DFT results

C6H12N2S4 (P-1), at 4 GPa / r²SCAN+D3(BJ) / hole mass (harmonic mean over directions): 1.349 m_e
Co5Ta (No. 12) / r²SCAN+rVV10 / volume: 11.6 Å³ per atom
ordered Hg0.6Zn0.4Te (No. 160) / Stillinger-Weber (force field) / bulk modulus: 47 GPa
Ti2FeSi2 (No. 127), +0.5% (100) biaxial strain / DFT-PBEsol / lattice constant c: 3.800 Å / density: 5.046 g/cm³ / mean distance to the nearest neighbour: 2.390 Å / shortest distance from Ti to its first shell of neighbours: 2.507 Å / longest distance from Ti to its first shell of neighbours: 3.165 Å / strain normal to the (100) plane: -0.438 %